Computed values

A sheet of Sc6Se3Te2S4 was studied in HSE03 (remark: doubtful), where its ionization energy equals 6.50 eV. A neutral Nb vacancy (site 2 of 2) in Nb3SnS8 [Imm2] (24-atom cell, from the pure elements) was studied in PBE+D3(BJ), where its defect formation energy equals 3.45 eV. Sn2Ge2S3Te [Pm, monoclinic] was studied in PET-MAD-S 1.6 (machine-learned potential) (remark: doubtful: it includes the strain energy of another functional's geometry), where its energy of formation equals -0.27 eV/atom. Within PBE+D3(BJ), an ultrathin sheet of InTeI [P2_1/c, monoclinic] (1 layer) is found to have an ionization energy of 5.73 eV. Within PBE0@PBE, the (110) surface of beta-cristobalite SiO2 [I-42d] (7.1 Å film) is found to have a calculated band gap of 6.22 eV. As measured, bulk SiO2 (amorphous) has a band gap of 8.9 eV (approximate). The (11-20) surface of CdHg2S3 [P3m1] (8.3 Å film) was studied in TPSS (remark: doubtful: it includes the strain energy of another functional's geometry), where its surface energy equals 0.18 J/m2. Within DFT-PBE, the (110) surface plane of gupeiite (triiron silicide) (4.0 Å film) is found to have a mean distance to the nearest neighbour of 2.414 Å, a distance between the film's outermost nuclei of 2.351 Å and a shortest distance between two atoms of 2.406 Å. An Al substitutional on Hg (site 1 of 3) in Cd3Hg3Se2Te4 [P1, triclinic] (1 in 6) was studied in DFT (LDA) (remark: doubtful: it includes the strain energy of another functional's geometry), where its substitution energy equals -0.10 eV.